SiH(NMe2)3 adsorbed on α-cristobalite SiO2(101) with 2.4 OSiMe3 and 2.4 OH per nm², undissociated, 0.61 molecules/nm²
functional: r²SCAN+rVV10
remark: distant slab atoms move, so it may depend on the cell's size; one of several forms of this termination
Bader net charge on the adsorbed molecule or its fragments: 0.07 e
vacuum level shift upon adsorption: -0.24 eV

SiH$_{2}$ on Si-terminated h-MoSi$_{2}$(10$\bar{1}$1)
functional: rev-vdW-DF2
remark: some starts fell apart, so it may be short-lived
net adsorbate charge (Bader partitioning of the electron density): -0.18 e
ΔWF on adsorption, 1.07 nm² per adsorbate: -0.21 eV
highest adsorbate normal-mode frequency (harmonic approximation): 2114 cm-1

AlCl3 adsorbed on 4H-SiC(0001), with one H on each top Si atom, coverage 1.02 per nm², intact
functional: r²SCAN+rVV10
Bader net charge on the adsorbed molecule or its fragments: -0.01 e
vacuum level shift upon adsorption: 0.77 eV

O$_{2}$/a-Si$_{2}$N$_{2}$O (surface groups per nm²: 1.7 NH$_{2}$, 3.4 OH, 3.4 NH), undissociated, 0.85 molecules/nm²
functional: r²SCAN+rVV10
remark: one small patch, and a learned potential made the glass; the surface is metastable, as it has a lower form; at best metastable, as a reacted form is lower in r2SCAN+rVV10
Bader net charge on the adsorbed molecule or its fragments: -0.02 e
vacuum level shift upon adsorption: 0.01 eV
adsorbate magnetic moment, Hirshfeld spin analysis, magnitude: 1.97 μ_B

adsorbed cyclo[C(C(CH)(CH$_{2}$))CCHC(CH$_{2}$)CHCH] on the Ru(10$\bar{1}$5) surface
functional: rev-vdW-DF2
net adsorbate charge (Bader partitioning of the electron density): -1.34 e
ΔWF on adsorption, 1.69 nm² per adsorbate: -0.51 eV
highest adsorbate normal-mode frequency (harmonic approximation): 3081 cm-1

SiMe3(NMe2) adsorbed on Si(100)-(2×1), with one OH and one H on each dimer, and every OH on the same side of the row, undissociated, 0.85 molecules/nm²
functional: r²SCAN+rVV10
Bader net charge on the adsorbed molecule or its fragments: 0.09 e
vacuum level shift upon adsorption: -0.51 eV

MoO$_{2}$Cl$_{2}$ on AlN(0001) with 75% of top Al sites capped by NH$_{2}$ and 25% by NH$_{3}$, undissociated, 1.00 molecules/nm²
functional: r²SCAN+rVV10
remark: the slab has an unscreened polarization field
Bader net charge on the adsorbed molecule or its fragments: -0.21 e
vacuum level shift upon adsorption: 1.50 eV

cyclo[C(CH)CHCHCHCH] surface species on iridium (211)
functional: rev-vdW-DF2
net adsorbate charge (Bader partitioning of the electron density): -0.32 e
ΔWF on adsorption, 1.09 nm² per adsorbate: -0.82 eV
highest adsorbate normal-mode frequency (harmonic approximation): 3105 cm-1

H$_{2}$S/monoclinic HfO$_{2}$(001) adsorption system, bare surface, undissociated, 0.95 molecules/nm²
functional: r²SCAN+rVV10
remark: the surface is metastable, as it has a lower form; at best metastable, as a reacted form is lower in r2SCAN+rVV10
Bader net charge on the adsorbed molecule or its fragments: 0.05 e
vacuum level shift upon adsorption: -0.33 eV

adsorbed SiH$_{2}$Cl on the silicon-terminated (111) surface of CoSi$_{2}$ already bearing 5.4 SiCl per square nanometer, lateral cell area: 1.12 nm²
functional: rev-vdW-DF2
net adsorbate charge (Bader partitioning of the electron density): -0.04 e
ΔWF on adsorption: 0.13 eV
highest adsorbate normal-mode frequency (harmonic approximation): 2126 cm-1

Pt(MeCp)Me3 adsorbed on bare NiAl(110), undissociated, 1.08 molecules/nm²
functional: r²SCAN+rVV10
Bader net charge on the adsorbed molecule or its fragments: 0.01 e
adsorbate-induced work-function shift, Δφ: -0.35 eV

MoHF5 adsorbed on Mo(110)
functional: rev-vdW-DF2
remark: some starts fell apart, so it may be short-lived
net adsorbate charge (Bader partitioning of the electron density): -1.90 e
ΔWF on adsorption, 1.12 nm² per adsorbate: 1.01 eV
highest adsorbate normal-mode frequency (harmonic approximation): 1513 cm-1

CF$_{2}$* on rutile TiO$_{2}$(110) fluorinated with 5.2 on-top and 5.2 bridging F per nm², undissociated, 0.87 molecules/nm²
functional: r²SCAN+rVV10
remark: the surface is metastable, as it has a lower form; at best metastable, as a reacted form is lower in r2SCAN+rVV10
Bader net charge on the adsorbed molecule or its fragments: 0.21 e
vacuum level shift upon adsorption: -0.61 eV

(2,4-dimethylpentadienyl)(ethylcyclopentadienyl)ruthenium adsorbed on bare W(110), undissociated, 0.88 molecules/nm²
functional: r²SCAN+rVV10
remark: partly dissociated, with a bond stretched by over 18%
Bader net charge on the adsorbed molecule or its fragments: -1.96 e
adsorbate-induced work-function shift, Δφ: -1.81 eV

Si$_{2}$ adsorbed on the Ni/Si-terminated NiSi(111) surface
functional: rev-vdW-DF2
remark: an adsorbate's atoms are at most weakly bonded to each other
net adsorbate charge (Bader partitioning of the electron density): 0.17 e
ΔWF on adsorption, 1.16 nm² per adsorbate: 0.03 eV
highest adsorbate normal-mode frequency (harmonic approximation): 286 cm-1

CCl4 adsorbed on hydroxylated α-Al2O3(0001), with 15.3 bridging OH per nm², coverage 0.73 per nm², intact
functional: r²SCAN+rVV10
Bader net charge on the adsorbed molecule or its fragments: 0.00 e
vacuum level shift upon adsorption: 0.06 eV

Ti(cyclo[CCHCHCHCH])Cp adsorbed on N/Ti-terminated TiN(100)
functional: rev-vdW-DF2
net adsorbate charge (Bader partitioning of the electron density): -0.22 e
ΔWF on adsorption, 1.34 nm² per adsorbate: -0.03 eV
highest adsorbate normal-mode frequency (harmonic approximation): 3166 cm-1

AlCl₃ adsorbed on the clean In₀.₅Ga₀.₅As(110) surface, molecular adsorption, coverage 0.69 nm⁻²
functional: r²SCAN+rVV10
remark: the alloy is an ordered stand-in
Bader net charge on the adsorbed molecule or its fragments: -0.03 e
vacuum level shift upon adsorption: 0.46 eV

HfCl4 adsorbed on InP(100)-(2×2), ending in P dimers with one H each, coverage 0.72 per nm², intact
functional: r²SCAN+rVV10
Bader net charge on the adsorbed molecule or its fragments: -0.24 e
vacuum level shift upon adsorption: 0.64 eV

N2 adsorbed on fluorinated monoclinic ZrO2(-111), with 18.0 F per nm², coverage 0.75 per nm², intact
functional: r²SCAN+rVV10
remark: the surface is metastable, as it has a lower form
Bader net charge on the adsorbed molecule or its fragments: 0.02 e
vacuum level shift upon adsorption: -0.15 eV

Si$_{2}$H$_{6}$ adsorbed on a silicon-terminated TaSi$_{2}$(10$\bar{1}$2) slab precovered with 6.5 iodine atoms per nm², lateral cell area: 1.53 nm²
functional: rev-vdW-DF2
remark: the surface itself rearranges; an adsorbed state may be short-lived; the search may have missed a lower arrangement of the layer
net adsorbate charge (Bader partitioning of the electron density): -0.02 e
ΔWF on adsorption: -0.04 eV
highest adsorbate normal-mode frequency (harmonic approximation): 2167 cm-1

W(NtBu)2(NMe2)2 adsorbed on β-Si3N4(0001) with 6.0 NH2 and 6.0 NH per nm², coverage 0.67 per nm², intact
functional: r²SCAN+rVV10
Bader net charge on the adsorbed molecule or its fragments: -0.01 e
vacuum level shift upon adsorption: -0.06 eV

Ti(cyclo[CCHCHCHCH])Cp adsorbed on Si-terminated TiSi(210) (axes b < c < a)
functional: rev-vdW-DF2
net adsorbate charge (Bader partitioning of the electron density): -0.60 e
ΔWF on adsorption, 1.95 nm² per adsorbate: -0.54 eV
highest adsorbate normal-mode frequency (harmonic approximation): 3146 cm-1

CH4 adsorbed on a free sheet of graphene, coverage 0.77 per nm², intact
functional: r²SCAN+rVV10
Bader net charge on the adsorbed molecule or its fragments: 0.00 e
adsorbate-induced work-function shift, Δφ: 0.00 eV

SiHN(C(CH3)(NCH3))(CH3) adsorbed on Co(0001)
functional: rev-vdW-DF2
net adsorbate charge (Bader partitioning of the electron density): 0.09 e
ΔWF on adsorption, 0.85 nm² per adsorbate: -1.71 eV
highest adsorbate normal-mode frequency (harmonic approximation): 3080 cm-1

atomic Cl adsorbed on bare tetragonal SrTiO3(001), TiO2-ended, coverage 0.83 per nm²
functional: r²SCAN+rVV10
remark: a self-trapped state could be lower; the gap nearly closes, so it's sensitive to the cell and method; the real surface's reconstruction is left out
Bader net charge on the adsorbed molecule or its fragments: -0.61 e
vacuum level shift upon adsorption: 0.75 eV
adsorbate magnetic moment, Hirshfeld spin analysis, magnitude: 0.00 μ_B

CH3O adsorbed on Al/Co-terminated CoAl(110)
functional: rev-vdW-DF2
net adsorbate charge (Bader partitioning of the electron density): -0.74 e
ΔWF on adsorption, 0.91 nm² per adsorbate: -0.59 eV
highest adsorbate normal-mode frequency (harmonic approximation): 3019 cm-1

SiMe3F adsorbed on bare cubic TaN(100), distorted, undissociated, 0.65 molecules/nm²
functional: r²SCAN+rVV10
remark: the thin slab distorts; the surface is metastable, as it has a lower form; at best metastable, as a reacted form is lower in r2SCAN+rVV10
Bader net charge on the adsorbed molecule or its fragments: -0.04 e
adsorbate-induced work-function shift, Δφ: -0.70 eV

C2 on CsCl-structured RuSi(110), mixed Ru/Si termination
functional: rev-vdW-DF2
net adsorbate charge (Bader partitioning of the electron density): -1.91 e
ΔWF on adsorption, 0.97 nm² per adsorbate: 0.07 eV
highest adsorbate normal-mode frequency (harmonic approximation): 1489 cm-1

EtOH adsorbed on bare Ti(0001), coverage 0.84 per nm², intact
functional: r²SCAN+rVV10
remark: the slab's magnetism is unchecked; the slab's magnetism is probably much exaggerated; at best metastable, as a reacted form is lower in r2SCAN+rVV10; some Bader basins are ill defined
Bader net charge on the adsorbed molecule or its fragments: -0.13 e

MeOH adsorbed on bare β-Ga2O3(010), undissociated, 0.73 molecules/nm²
functional: r²SCAN+rVV10
remark: the surface is metastable, as it has a lower form
Bader net charge on the adsorbed molecule or its fragments: 0.05 e
vacuum level shift upon adsorption: -0.56 eV

Al(CH3)3 adsorbed on the bare Al(111) surface, undissociated, 0.91 molecules/nm²
functional: r²SCAN+rVV10
remark: some Bader basins are ill defined
Bader net charge on the adsorbed molecule or its fragments: -0.14 e